amorphous SiO2 with 4.1 OH per nm², carrying the product of O-H* + MoOCl4 → O-MoOCl3* + HCl, reaction MoOCl3* + H2 → MoHCl3(OH)*, 1.45 nm² cell by ωB97M-V//r2SCAN+rVV10 (remark: not checked against measurements; one patch of a glass that a learned potential made; the slab has a lower form) → energy barrier with respect to the adsorbed state 2.40 eV, TS energy relative to separated reactants 2.37 eV, E(adsorbed products) − E(separated reactants) 0.99 eV